First-principles data

crystal  symmetry  case  method  remark  defect formation energy [eV]
Br1 I1 La1  No. 187  neutral bromine-on-iodine antisite defect, 24-atom cell, from the pure elements  PBE+D3(BJ)  -  -0.42
hexagonal zinc sulphide  -  neutral zinc vacancy defect, under -0.5% of biaxial strain in the (0001) plane, 36-atom cell, Zn-rich  DFT-PBE  -  4.02
C1 Ge3  No. 156  neutral germanium vacancy defect (site 6 of 6), 32-atom cell, C-rich  DFT-PBEsol  doubtful  0.25
barium peroxide  No. 62  neutral oxygen vacancy defect (site 2 of 2), 24-atom cell, O-rich  MACE-MPA-0 (machine-learned potential)  -  0.99
Al2 As1 In1 Sb2  No. 119  neutral antimony-on-aluminum antisite defect, 30-atom cell, from the pure elements  SevenNet-0 (machine-learned potential)  -  1.06
ordered In0.5Ga0.5Se  No. 187  neutral fluorine interstitial, 32-atom cell, from the pure elements  SevenNet-l3i5+D3(BJ) (machine-learned potential)  -  -2.68
Ti3CN2  P-3m1  neutral Ti vacancy (next to 3 C and 3 N), 24-atom cell, from the pure elements  TPSS  doubtful: it includes the strain energy of another functional's geometry  5.63
Ga6P5As  Pmm2  neutral As-on-P antisite (site 2 of 3), 24-atom cell, from the pure elements  MS2  doubtful: it includes the strain energy of another functional's geometry  0.16
ordered Ge0.7Si0.3  No. 8  neutral germanium vacancy defect (site 6 of 7), 30-atom cell, Si-rich  DFT-PBE  doubtful: it includes the strain energy of another functional's geometry  1.79
S1 Se1 Zr1  No. 156  neutral sulfur-on-selenium antisite defect (site 1 of 3), 36-atom cell, from the pure elements  r²SCAN+rVV10  doubtful: it includes the strain energy of another functional's geometry  -0.48
Al2AsBi  P3m1  neutral As-on-Al antisite (next to 1 As and 3 Bi), 36-atom cell, from the pure elements  DFT-PBE  -  1.06
2H-molybdenum ditelluride  -  neutral molybdenum vacancy defect, 24-atom cell, Te-rich  r²SCAN+rVV10  doubtful  2.51
ordered Hf0.5Ti0.5O2  No. 113  neutral hafnium-on-titanium antisite defect, 24-atom cell, from the pure elements  PET-MAD-S 1.6 (machine-learned potential)  -  -1.18
Al1 As3 Ga2  No. 1  neutral arsenic-on-aluminum antisite defect (site 2 of 2), 24-atom cell, from the pure elements  DFT-PBE  doubtful  2.11
ordered In0.6Ga0.4P0.8As0.2  No. 8  neutral arsenic-on-phosphorus antisite defect (site 4 of 4), 30-atom cell, from the pure elements  DFT-PBEsol  doubtful  -0.02
C1 N2 Nb1 W2  No. 156  neutral tungsten vacancy defect (next to 3 C and 3 N), 24-atom cell, from the pure elements  MS2  doubtful: it includes the strain energy of another functional's geometry  3.01
Cd1 S6 Sn5  No. 6  neutral sulfur-on-tin antisite defect (site 3 of 5), 24-atom cell, from the pure elements  DFT (LDA)  doubtful: it includes the strain energy of another functional's geometry  1.82
ordered ZnSn0.5Ge0.5N2  No. 7  neutral nitrogen vacancy defect (site 4 of 4), 32-atom cell, from the pure elements  DFT-r2SCAN  doubtful: it includes the strain energy of another functional's geometry  2.41
Cd1 Na1 Sb1  No. 62  neutral cadmium-on-sodium antisite defect, 24-atom cell, from the pure elements  MACE-MPA-0+D3(BJ) (machine-learned potential)  -  1.34
In5GaN6  P3m1  neutral N vacancy (site 6 of 6), 36-atom cell, from the pure elements  DFT-PBE  -  1.25
lautite (CuAsS)  -  neutral argon interstitial, 24-atom cell, from the pure elements  DFT-r2SCAN  -  3.56
Ge5SiN8  F-43m  neutral Ge vacancy (4-fold site), 28-atom cell, from the pure elements  PBE+D3(BJ)  -  8.53
delta3-molybdenum mononitride  -  neutral molybdenum vacancy defect (site 2 of 2), 32-atom cell, N-rich  DFT (LDA)  doubtful: it includes the strain energy of another functional's geometry  -0.31
ordered Cd0.25Zn0.75S0.5Se0.5  No. 35  neutral sulfur vacancy defect, 32-atom cell, from the pure elements  RPBE  doubtful: it includes the strain energy of another functional's geometry  2.32